Calculated properties

With DFT (r2SCAN), we obtain for CuLiP2 (C2/m, monoclinic) (remark: doubtful: the gap is so narrow that the bands may be inverted) an electron effective mass of 0.28 m_e.
With DFT (r2SCAN), we obtain for Ag4FrBr5 (Immm, orthorhombic) an electron effective mass of 0.26 m_e.